Task: estimate the r2SCAN+rVV10 result for Au2LiCsTe2 (Cccm).
Answer: density 7.00 g/cm3 and crystal binding energy relative to isolated atoms 3.18 eV per atom

Q: What does r2SCAN+D4 give for BP4S3Br3 (P2_1/m)?
A: The density is 2.77 g/cm3 and the E_hull (compound itself excluded from the hull) is 11 meV/atom.

Q: What does r2SCAN+U+rVV10 give for NiPO2F3 (Cc)?
A: The density is 3.20 g/cm3.

Q: What does r2SCAN give for CaLuAgTe3 (R3m)?
A: The density is 6.20 g/cm3 and the crystal binding energy relative to isolated atoms is 3.96 eV per atom.

Q: What does r2SCAN give for Th3C (Immm)?
A: The density is 10.95 g/cm3, the crystal binding energy relative to isolated atoms is 6.53 eV per atom and the DOS at the Fermi level is 0.94 per eV per atom.

Q: What does r2SCAN+U+rVV10 give for Co3Tl8Cl14 (Ima2)?
A: The density is 5.32 g/cm3 and the E_hull (compound itself excluded from the hull) is 18 meV/atom.

Q: What does r2SCAN+rVV10 give for CaCs2Cl4 (Pbam)?
A: The density is 3.06 g/cm3, the E_hull (compound itself excluded from the hull) is 49 meV/atom and the crystal binding energy relative to isolated atoms is 3.83 eV per atom.

Task: estimate the r2SCAN result for Zn3SmK4 (P-3m1).
Answer: density 2.35 g/cm3, E_hull (compound itself excluded from the hull) 46 meV/atom and DOS at the Fermi level 0.64 per eV per atom